Computed values

We ran PBEsol on Si: the Si(001) surface with 4 O added, structure f13b80 and found that its total energy change from the initial state is -1.81 eV.
We ran RPBE on Cu/Ni(111) under +1.5% strain at 200 °C and 100 Pa (remark: counted from water less hydrogen) and found that its ΔE_O is 1.10 eV.